When a sheet of W2S3Se (+1.5% biaxial strain in its plane) is calculated with DFT (PBEsol), the ΔE vs. the undeformed cell is 6.645 meV/atom and the average in-plane stress (tensile positive) is 2.505 N/m. We ran non-SCC DFTB (tight binding) on high quartz (SiO2) (+2.4% biaxial strain in the (0001) plane) and found that its ΔE vs. the undeformed cell is 6.423 meV/atom and its ⟨σ_∥⟩ (tension positive) is 3.307 GPa. We ran SevenNet-l3i5 (machine-learned potential) on Hf5CN4 [No. 166] (-2% uniaxial strain along [0001]) and found that its ΔE vs. the undeformed cell is 4.276 meV/atom and its uniaxial stress (tension positive) is -5.737 GPa. When a sheet of Ge2SSe (+1% biaxial strain in its plane) is calculated with SevenNet-l3i5 (machine-learned potential), the ΔE vs. the undeformed cell is 0.971 meV/atom and the average in-plane stress (tensile positive) is 0.364 N/m. We ran EAM (force field) on Mo6CoAg intermetallic [No. 200] (+1.6% biaxial strain in the (001) plane) and found that its ΔE vs. the undeformed cell is 11.58 meV/atom and its ⟨σ_∥⟩ (tension positive) is 7.153 GPa. We ran DFT (r2SCAN) on SiGe3 [No. 156] (-0.75% biaxial strain in the (0001) plane) and found that its ΔE vs. the undeformed cell is 1.572 meV/atom and its ⟨σ_∥⟩ (tension positive) is -1.546 GPa. We ran DFT (PBEsol) on barium tin titanium oxide (Ba2SnTiO6) [No. 123] (+3% biaxial strain in the (110) plane, other dimensions held) and found that its ΔE vs. the undeformed cell is 25.58 meV/atom and its ⟨σ_∥⟩ (tension positive) is 9.739 GPa. We ran CHGNet 0.3.0 (machine-learned potential) on gallium aluminum nitride (GaAlN2) [No. 26] (-1% uniaxial strain along [010]) and found that its ΔE vs. the undeformed cell is 0.642 meV/atom and its uniaxial stress (tension positive) is -1.761 GPa. When Zn2STe [No. 160] (-1.6% biaxial strain in the (0001) plane) is calculated with PET-OMAD-S (machine-learned potential), the ΔE vs. the undeformed cell is 4.464 meV/atom and the ⟨σ_∥⟩ (tension positive) is -1.923 GPa. We ran DFT (LDA) on iron cobalt nickel boride (FeCo2NiB4) [No. 6] (-1% biaxial strain in the (010) plane) and found that its ΔE vs. the undeformed cell is 2.603 meV/atom and its ⟨σ_∥⟩ (tension positive) is -5.450 GPa. We ran MACE-MPA-0 (machine-learned potential) on TaSi2CGe2 [No. 156] (-4.5% biaxial strain in the (0001) plane) and found that its ΔE vs. the undeformed cell is 20.58 meV/atom and its ⟨σ_∥⟩ (tension positive) is -3.802 GPa. We ran DFT (PBE) on hexagonal GaP (+3% biaxial strain in the (0001) plane, other dimensions held) and found that its ΔE vs. the undeformed cell is 20.61 meV/atom and its ⟨σ_∥⟩ (tension positive) is 5.094 GPa. When LiNbO3 [P21/c] (+3% uniaxial strain along [010]) is calculated with DFT (PBEsol), the ΔE vs. the undeformed cell is 3.686 meV/atom and the uniaxial stress (tension positive) is 3.437 GPa. When titanium zirconium sulfide (TiZrS4) [No. 156] (-1.5% uniaxial strain along [11-20]) is calculated with PET-MAD-S 1.6+D3(BJ) (machine-learned potential), the ΔE vs. the undeformed cell is 1.928 meV/atom and the uniaxial stress (tension positive) is -1.967 GPa. When magnesium titanium tin oxide (Mg4TiSnO8) [No. 216] (+1.5% shear strain between [110] and [001]) is calculated with DFT (r2SCAN), the ΔE vs. the undeformed cell is 0.786 meV/atom and the shear stress is 1.552 GPa. When Ru2IrAg intermetallic [No. 25] (+1% biaxial strain in the (001) plane) is calculated with PET-OMAD-S (machine-learned potential), the ΔE vs. the undeformed cell is 3.671 meV/atom and the ⟨σ_∥⟩ (tension positive) is 4.038 GPa.